Simulation summary

Within r²SCAN+rVV10, trigonal Al7P5Se3 [No. 156] is found to have a mean atomic volume of 21.8 Å^3/atom. Within DFT-r2SCAN, triclinic Sc3Nb3F20 [No. 1] is found to have a mean atomic volume of 14.3 Å^3/atom. Within optB86b-vdW, tetragonal Mo3HSF23 [No. 107] is found to have a mean atomic volume of 17.7 Å^3/atom. cubic LaPd2Pb [No. 225] was studied in DFT-r2SCAN, where its mean atomic volume equals 22.0 Å^3/atom.